Computed values

formula & space group & functional & remark & result \\
\hline
ordered LaSb$_{0.25}$As$_{0.75}$ & Pmmm, orthorhombic & r2SCAN+rVV10 & - & ε$_2$^inter(3 eV) 9.6; ε$_2$^inter(5 eV) 8.2 \\
Rb2TlBiF6 & P21/c & DFT-r2SCAN & - & atomic volume 21.5 Å³ per atom \\
VMoO5 & P4/n & r2SCAN+U+rVV10 shifted to the HSE06 gap & - & refractive index at 589 nm (E ⊥ c) 2.27; index of refraction for c-polarized light (589 nm) 2.33 \\
TaY$_6$O$_{12}$ & R$\bar{3}$, rhombohedral & DFT-r2SCAN & - & atomic volume 13.5 Å³ per atom \\
ZnHf$_2$Ge & P2$_1$/m, monoclinic & DFT-r2SCAN & - & reflectance (λ = 450 nm) 40 %; reflectance (λ = 550 nm) 44 %; reflectance (λ = 633 nm) 43 %; reflectance (λ = 650 nm) 43 % \\
TlUH₂Cl₈ & P-1, triclinic & DFT-HSE06 & - & calculated minimum vertical gap between the valence and conduction bands 3.45 eV \\
C$_{13}$H$_{14}$O$_5$ & P2$_1$, monoclinic & r2SCAN+rVV10 & - & a-axis hole mass m$_h$,a 5.2 m0; hole effective mass along the b axis 14 m0 \\
ErTl$_2$F$_5$ & Immm, orthorhombic & DFT-HSE06 & 4f levels left out & calculated minimum vertical gap between the valence and conduction bands 5.29 eV; calculated band gap including spin-orbit coupling 4.75 eV; calculated E$_g$^dir (with SOC) 5.10 eV \\
Pt$_4$Sr$_3$Ge$_4$ & Immm, orthorhombic & DFT-r2SCAN & - & Fermi-level density of states g(E$_F$) in the presence of SOC 0.39 per eV per atom \\
PtY$_2$Ge$_2$ & C2/m, monoclinic & DFT-r2SCAN & - & elastic constant C$_{44}$ 62.1 GPa; elastic constant C$_{55}$ 46.6 GPa; elastic constant C$_{66}$ 58.8 GPa; elastic constant C$_{15}$ -0.2 GPa; elastic constant C$_{25}$ 11.6 GPa; elastic constant C$_{35}$ 17.7 GPa \\
PdBiCsF$_6$ & Cm, monoclinic & DFT-r2SCAN & - & energy above the convex hull 69 meV per atom; cohesive energy E$_c$ 3.65 eV per atom; D$_{calc}$ 5.19 g/cm3; formation energy per atom including spin-orbit coupling -2.221 eV per atom \\
Rh2PtIn & I4/mmm & DFT-r2SCAN & - & bare plasma frequency ω$_{pl}$ 3.76 eV; root-mean-square Fermi velocity 3.04 ×10⁵ m/s; bulk resistivity × electron mean free path 13.1 ×10⁻¹⁶ Ω m²; minimum plasma frequency 3.67 eV; ħω_p (max) 3.81 eV; figure of merit ρλ along the optimal transport axis 12.0 ×10⁻¹⁶ Ω m² \\